DFT results

## Ca4Au3Ge (No. 139)
DFT (r2SCAN) results
partial DOS of Ca 3d states at EF per eV and Ca atom: 0.38
partial DOS of Au 5d states at EF per eV and Au atom: 0.041
partial DOS of Ge 4s states at EF per eV and Ge atom: 0.021
partial DOS of Ge 4p states at EF per eV and Ge atom: 0.59

## Y4SnBi3 (Pm-3m)
r2SCAN+rVV10 results
partial DOS of Y 4d states at EF per eV and Y atom: 0.23
partial DOS of Sn 5s states at EF per eV and Sn atom: 0.007
partial DOS of Sn 5p states at EF per eV and Sn atom: 0.79
partial DOS of Bi 6s states at EF per eV and Bi atom: 0.002
partial DOS of Bi 6p states at EF per eV and Bi atom: 0.15

## Pd2Pt2Cu5 (No. 2)
DFT (r2SCAN) results
partial DOS of Pd 4d states at EF per eV and Pd atom: 0.51
partial DOS of Pt 5d states at EF per eV and Pt atom: 0.50
partial DOS of Cu 3d states at EF per eV and Cu atom: 0.15

## Ca8Mg2Pd (C2/m)
DFT (r2SCAN) results
partial DOS of Ca 3d states at EF per eV and Ca atom: 0.87
partial DOS of Pd 4d states at EF per eV and Pd atom: 0.075